First-principles data

HSE06-D3(BJ)//r²SCAN+rVV10 run on α-cristobalite SiO2(101) with 4.9 single silanols per nm², etch step (*O)2(*S)SiF + HF(g) + NH3(g) → (*O)(*S)SiF2 + *OH + NH3(g) (HF breaking the Si-O back bond, with NH3 as the proton's relay; S in place of one of the site's O neighbours), 1.63 nm² cell (remark: not checked against measurements; a better way to the gas may need less; the product is barely a minimum) finished: E_des of the gaseous product = 0.51 eV
HSE06-D3(BJ)//r²SCAN+rVV10 run on bare In0.5Ga0.5As(110) slab, etch step *AsH2 + *AsH → *As + AsH3(g) (AsH3 forming from AsH2 and a neighbouring AsH; once the site has reacted with 3 HCl), in-plane cell area of 1.46 nm² (remark: not checked against measurements; includes a rearrangement after desorption; other bonds change too; the alloy is an ordered stand-in; the product's form varies between like surfaces) finished: desorption energy of the gas-phase product = 0.00 eV